DFT results

HSE06@PBE gives AlGa2P3 (space group I-4m2) (-2.4% equibiaxial strain in (001), other strain components zero) a calculated VBM–CBM gap of 2.14 eV.